Calculated properties

- InGaAs2 (I-42d), (211) surface: r²SCAN E<sub>surf</sub> 0.77 J/m^2
- NbFe10Co16Ni8Ga13 (Pmm2), (001) surface: r²SCAN E<sub>surf</sub> 1.42 J/m^2